Calculated properties

Within BEEF-vdW, EuNiSi3 (I4mm) (on the lattice of EuNiGe3) is found to have a net magnetic moment of 1.34 μB/atom.

La₂AgO₃H (Immm) was studied in r²SCAN, where its theoretical band gap equals 0.00 eV.

Cd₄Hg₂S₃Se₃ (P3m1) was studied in TASK, where its mean electron effective mass equals 0.12 m_e.

Ga₂Ba₃O₆ (I4/mmm) (at 5 GPa) was studied in SevenNet-l3i5+D3(BJ) (machine-learned potential), where its volume equals 15.1 Å³/atom.